Cl_i in a-InGaZnO4 (averaged over sites) was studied in HSE06 (remark: a learned potential made the glass; not checked against measurements; a lower hop is often missed; one hop doesn't show how mobile it is), where its lowest Cl hopping barrier, q = -1 equals 1.21 eV.
Within DD-PBE0, an interstitial O2 molecule in a-GaZnO with Ga:Zn = 1:1 (averaged over void-adjacent sites) (remark: a learned potential made the glass; not checked against measurements; it may sooner change its charge at most sites; a lower hop is often missed; one hop doesn't show how mobile it is) is found to have a lowest single-hop diffusion barrier for O2 (q = 0) of 1.27 eV.